rhombohedral Pb2Si6C7Ge in R3m, rhombohedral | PET-OMAD-S (machine-learned potential) | formation energy: 0.5 eV atom⁻¹
PtCoGeSi in Pm, on the lattice of PtPdGeSi | BLYP | computed bandgap: 0.0 eV
monoclinic BiNa6K6As3 in Cm, monoclinic | DFT (r2SCAN) | computed bandgap: 0.5 eV
TaPt in Pm-3m | GAM (remark: doubtful: the cell is unstable against strain in DFT) | C11: 145.0 GPa | C12: 259.6 GPa | C44: 80.84 GPa